Simulation summary

Crystal, Symmetry, System, experiment, Theory, Remark, Electron effective mass m* [m_e]
ordered InGa0.5Al0.5O3, #8, -0.5% biaxial strain in the (010) plane, -, r²SCAN, -, 0.26
M'-LuTaO4, P2/c, -1.5% biaxial strain in the (010) plane, -, SCAN, -, 1.88
ordered BiTeI0.5Cl0.5, #156, -, -, r2SCAN+D3(BJ), -, 0.26
C1 Cu1 N1 O1, #63, -, -, optB86b-vdW+U, -, 0.60
Ag3 Br1 I2, #44, -, -, LDA, -, 0.14
Rb2LiAsF6, Fm-3m, -, -, HSE, doubtful, 1.38
24R-SiC, -, -, "SiC (α, wurtzite, P63mc): electron mass = 0.6 m_e", GFN1-xTB (tight binding), -, 0.60
MgSn5Te6, C2/m, -, -, r²SCAN, -, 0.22
InS, Pnnm, -1.5% uniaxial strain along [100], "unstrained InS (orthorhombic, Pnnm): electron mass = 0.4 m_e", HSE, -, 0.41
NaSr2Ca2B3N6, Fmmm, -, -, LMBJ, -, 0.47
RbK2Tl3I6, C2/m, -, -, MS2, -, 0.46
Mo3Si5Ge, C2, -, -, HSE12, -, 0.42